First-principles data

According to DFT-LDA, rock-salt ZrN in Fm-3m, #225 (remark: without LO-TO splitting) has a highest phonon wavenumber at q = 0 (without LO–TO splitting) of 515 cm⁻¹. According to MACE-MPA-0 (machine-learned potential), B2Te5 in I4/m, #87 has a cell volume per atom of 29.1 Å³ per atom. According to EAM (force field), Fe4Co3Ni in Cmmm, #65 (remark: without LO-TO splitting) has a highest phonon wavenumber at q = 0 (without LO–TO splitting) of 295 cm⁻¹. At the DFT (PBE) level, C15 NbCr2 (+1% biaxial strain in the (111) plane) shows a unit cell dimension a of 6.962 Å, a ρ_calc of 7.753 g/cm3, a ⟨dNN⟩ of 2.583 Å, a shortest Nb nearest-neighbour distance of 2.860 Å, a longest Nb bond length in the first coordination shell of 3.028 Å and a lattice strain Δd/d0 of the (111) planes of -1.091 %. When unstrained NbCr2 (Fd-3m) is measured, the density is 7.76 g/cm³. When unstrained NbCr2 (C15, Fd-3m) is measured, a = 6.98 Å. According to r2SCAN meta-GGA, BaCaW2O8 in I-4 (at 5 GPa) has a relative volume variation of -5.963 %. According to DFT (PBE), Au2NaClBr2 in P3m1, #156 (at 2 GPa) has a relative volume variation of -5.583 %. According to DFT (PBEsol), La2YAlO6 in P3m1, #156 has a calculated Eg (direct) of 2.863 eV. At the DFT (PBE) level, HfZr2SiO8 in Amm2, #38 (remark: doubtful) shows a mh* (harmonic average over directions) of 2.527 m_e.